When a polar o-phase (Pca21) HfO2 (100) film with 4 layers of metal ions and vacuum on both sides (polar axis along c, 2 H2O adsorbed on each surface per 25 Å² cell) is calculated with one-shot HSE06 on r2SCAN+rVV10 orbitals and geometries (remark: not checked against measurements; sensitive to the arrangement of H), the change in ionization potential relative to the bare film (from the bulk VBM, averaged over both surfaces) is -1.71 eV.